First-principles data

Calculations on TiSn<sub>3</sub>S<sub>4</sub>Se<sub>4</sub> in Cm (+3% uniaxial strain parallel to [100]) with PET-OMAD-S (machine-learned potential) yield a total energy per atom referenced to zero strain of 3.980 meV/atom and a σ<sub>uniaxial</sub> (tensile > 0) of 1.783 GPa.

Calculations on Sc2GaY2N5 in I4/mmm (-0.5% uniaxial strain along [100]) with DFT-PBEsol yield a total energy per atom referenced to zero strain of 0.322 meV/atom and a σ<sub>uniaxial</sub> (tensile > 0) of -1.538 GPa.

With rev-vdW-DF2, we obtain for ZrSnPtSe<sub>6</sub> in R3 ((0001) plane strained biaxially by +0.8%) a total energy per atom referenced to zero strain of 0.884 meV/atom and an average in-plane stress (tensile positive) of 0.725 GPa.

Calculations on RuNiGaAl in P4mm ((001) plane strained biaxially by -2%) with PET-OMAD-S (machine-learned potential) yield a total energy per atom referenced to zero strain of 10.04 meV/atom and an average in-plane stress (tensile positive) of -6.421 GPa.

With revPBE+D3(BJ), we obtain for MgZnO<sub>2</sub> in P4/mmm (-2.25% biaxial (100) strain at constant perpendicular cell length) a total energy per atom referenced to zero strain of 12.79 meV/atom and an average in-plane stress (tensile positive) of -10.06 GPa.

Calculations on cubic BaTiO<sub>3</sub> in Pm-3m ((001) plane strained biaxially by -3%) with rigid-ion Morse (force field) yield a total energy per atom referenced to zero strain of 16.65 meV/atom and an average in-plane stress (tensile positive) of -7.278 GPa.

Calculations on B2 TiZn in Pm-3m (+1.6% biaxial (001) strain at constant perpendicular cell length) with WC yield a total energy per atom referenced to zero strain of 6.021 meV/atom and an average in-plane stress (tensile positive) of 3.958 GPa.

Calculations on Zr3HfO8 in Pmm2 (+3% uniaxial strain along [001], other dimensions held) with DFT-r2SCAN yield a total energy per atom referenced to zero strain of 8.084 meV/atom and a σ<sub>uniaxial</sub> (tensile > 0) of 7.746 GPa.

Calculations on Ti2CN in Pmm2 (+1.6% uniaxial strain along [010]) with GFN1-xTB (tight binding) yield a total energy per atom referenced to zero strain of 2.658 meV/atom and a σ<sub>uniaxial</sub> (tensile > 0) of 5.059 GPa.

Calculations on Ba<sub>2</sub>Bi<sub>2</sub>O<sub>5</sub> in P2<sub>1</sub>/c ((001) plane strained biaxially by +1.2%) with DFT-PBE yield a total energy per atom referenced to zero strain of 1.490 meV/atom and an average in-plane stress (tensile positive) of 1.137 GPa.

With rigid-ion Morse (force field), we obtain for BaSrTi<sub>2</sub>O<sub>6</sub> in Fm-3m ((111) plane strained biaxially by -3%) a total energy per atom referenced to zero strain of 28.67 meV/atom and an average in-plane stress (tensile positive) of -12.98 GPa.

With PET-OMAD-S (machine-learned potential), we obtain for Hf<sub>2</sub>Zr<sub>2</sub>N<sub>3</sub> in R3m ((10-10) plane strained biaxially by -2.25%) a total energy per atom referenced to zero strain of 16.56 meV/atom and an average in-plane stress (tensile positive) of -9.390 GPa.

Calculations on an ultrathin sheet of SnO (biaxial in-plane strain ε = +2%) with SevenNet-0 (machine-learned potential) yield a total energy per atom referenced to zero strain of 6.178 meV/atom and a mean in-plane 2D stress (positive = tensile) of 1.263 N/m.

Calculations on Hg<sub>3</sub>Zn<sub>5</sub>S<sub>8</sub> in P3m1 ((0001) plane strained biaxially by +1%) with AM05 yield a total energy per atom referenced to zero strain of 1.454 meV/atom and an average in-plane stress (tensile positive) of 1.035 GPa.

Calculations on YAg<sub>2</sub> in I4/mmm ([110]–[001] shear strain: +2.25%) with MACE-MPA-0 (machine-learned potential) yield a total energy per atom referenced to zero strain of 1.126 meV/atom and a τ of 0.735 GPa.

With PBEsol+D3(BJ), we obtain for hexagonal CsMgCl3 in P63/mmc (+1% biaxial strain in the (0001) plane) a total energy per atom referenced to zero strain of 0.536 meV/atom and an average in-plane stress (tensile positive) of 0.481 GPa.